## Al3Ni2Pt (P4/mmm)
MS2 results
calculated band-gap energy: 0.0 eV

## magnesium cyanamide (MgCN2) (R-3m), [11-20]–[1-100] shear strain: +0.75%
LDA results
calculated band-gap energy: 3.6 eV

## Ag3AlGa2O6 (C2/m)
BLYP results
calculated band-gap energy: 1.1 eV

## SAt (P-1), on the lattice of SeAt
HSE06+D3(BJ) results
calculated band-gap energy: 1.3 eV